a free-standing (001) film of 6 cation layers cut from antipolar orthorhombic (Pbca) ZrO2, indexed on a 10.1 × 5.3 × 5.1 Å cell, bare, doped with 1 La for Zr and 1 interstitial H per 53 Å² cell, dopants in the second cation layer
functional: r2SCAN+rVV10
remark: not checked against measurements
mean La ECoN: 6.5
mean La–ligand bond length: 2.460 Å
avg. La partial charge (Bader): 2.19 e
nearest La–H separation: 3.21 Å
mean bond-vector change far from the dopant atoms: 0.03 Å

BN [F-43m], Ni on B's site, charge 0, spin 3/2, about Td symmetry, nucleus: B with 4 N at 1.53 to 1.58 Å, 2.6 Å from the atom with the most spin, mean of 12 alike
functional: r2SCAN on HSE06 geometries
remark: the sign means little, as η is near 1
e²qQ/h for ¹¹B: 0.23 MHz

NiSi2 [No. 225], Be on the Si site, chemical potentials bounded by the elemental phases or spontaneous vacancy formation, competing compounds not considered
functional: RPBE on r2SCAN geometries
remark: not checked against measurements
Be impurity formation energy in the Ni-rich limit, referenced to bulk Be: -0.91 eV
Be impurity formation energy in the Si-rich limit, referenced to bulk Be: -0.44 eV

normal Ga-O bond in the near-interface region of SiO2 on the polar faces of GaN, 0.0 Å into the GaN from interface 1, the Ga face, (0001), of GaN against SiO2, total charge 0, reaction: among the atoms of Ga-O + HF, a step that breaks Ga-O, Ga-F and O-H and forms Ga-F, Ga-O and O-H
functional: HISS
remark: one path at one site in one model; a more direct path may be much lower; not checked against measurements
energy at the top of the minimum-energy path relative to the unreacted neutral site and isolated HF: -0.45 eV

amorphous In-Zn mixed oxide with a molar In-to-Zn ratio of 2:1, In atom (bonded to 5 O at 2.05 to 2.25 Å), quenched, defect-free, sample ID 6
functional: HSE06 on r2SCAN geometries
remark: such values missed their lab check, which had only other elements; a learned potential made the glass
¹¹⁵In quadrupolar coupling constant C_Q: -210 MHz

GB diffusion of Mg in fcc Rh, Σ9 (221)[1-10] symmetric tilt boundary
functional: r2SCAN
remark: this method missed its lab check
migration energy of the Mg–vacancy pair on Rh sites along [1-10]: 1.50 eV
migration energy of the Mg–vacancy pair on Rh sites along [11-4]: 2.04 eV
barrier to magnesium migration by an interstitial or interstitialcy mechanism along [1-10]: 0.59 eV
barrier to magnesium migration by an interstitial or interstitialcy mechanism along [11-4]: 1.39 eV

interstitial carbon near the interfaces of SiO2 with the two polar faces of 4H-SiC (model 3), d = 0.6 Å into a-SiO2 from interface 2, 4H-SiC C face (000-1) against SiO2, charge +2 bonded to 1 C + 1 O, charge -2 bonded to 1 C + 1 H + 1 O + 1 Si
functional: r2SCAN
remark: one site in one model; shallow levels aren't counted; includes a wider rearrangement of the stack
stable charge state at the VBM of 4H-SiC: 2 e
equilibrium charge state at EF = EC in 4H-SiC: 0.00 e

N5Ta4 [No. 87], Ga_i migration
functional: r2SCAN
Bader charge on Ga at the saddle point: 1.69 e
μ(Ga) at the transition state: 0 μ_B
relaxation volume ΔV_rel at the transition state: 11.3 Å^3
minimum Ga-N distance at the transition state: 2.00 Å